Calculated properties

compound	symmetry	system	method	remark	electron affinity [eV]
α-Mg2C3	-	(100) surface plane, 15.8 Å thick film	r2SCAN meta-GGA	-	3.2
ordered Sr0.5Ca0.5I2	P2/m	two-dimensional crystal, 2-layer slab	HISS+SOC	-	2.4
TlCdSbCl6	P312	(11-20) surface plane, 6.8 Å thick film	TASK	-	2.9
In5NP3As	R3m	(11-20) surface plane, 8.1 Å thick film	r2SCAN meta-GGA	-	4.4
CsO3	P2_1/c	(100) surface plane, 11.6 Å thick film	DFT-LDA	-	3.8
CaH2F4	Fddd	(010) surface, 7.5 Å film	DFT (PBEsol)	-	1.5
In3Ga2AsSb4	Imm2	(100) surface plane, 8.9 Å thick film	DFT (PBEsol)	-	4.1
ScAgTe2	P-42_1m	(001) surface plane, 4.6 Å thick film	r2SCAN meta-GGA	-	4.0
BiInSe3	Pnma	(100) surface, 9.8 Å film	HSE06 hybrid DFT	-	5.1
LiBeAs	P6_3mc	(11-20) surface plane, 5.8 Å thick film	r2SCAN meta-GGA	-	3.8
Hg2Zn2S3Se	Cm	(010) surface, 6.0 Å film	r2SCAN meta-GGA	-	4.1
SnSSe	P2/m	sheet, 1 layer	r2SCAN meta-GGA	-	5.2
Cu2CdGeS3Se	Cm	(010) surface plane, 11.7 Å thick film	HSE03	-	4.3
SrNiF4	-	(010) thin film, approximately 7 Å thick, indexed in the ordered unit cell, with H on the outermost F sites	r2SCAN meta-GGA	-	3.8
BaCaAsF	-	(101) thin film, approximately 8 Å thick, indexed in the ordered unit cell, with Cd on the outermost Ca sites	HSE06 hybrid DFT	-	2.5
W3MoS7Se	Pm	sheet, 1 layer	HSE06@PBE	doubtful	3.5
Mg2Ga2S5	P-3m1	sheet, 1 layer	HSE06+D3	-	3.5
Ba2UCuO6	I4/m	(100) surface plane, 11.4 Å thick film	HSE06 hybrid DFT	-	2.8
MgLu2TiO6	P21/c	(010) surface, 8.3 Å film	DFT (PBEsol)	-	2.9
CoI3	C2/m	sheet, 2 layers	HSE06 hybrid DFT	-	4.3
TaS2H	R3m	two-dimensional crystal, 2-layer slab	HSE06+D3	-	3.8
NbMnIrAl	F-43m	(110) surface plane, 8.6 Å thick film	HSE06 hybrid DFT	doubtful	4.5
GaB4As5	Imm2	(100) surface plane, 6.9 Å thick film	DFT (PBEsol)	-	4.7
ordered Ga0.6Al0.4P	C2	(100) surface plane, 12.9 Å thick film	DFT-LDA	-	3.7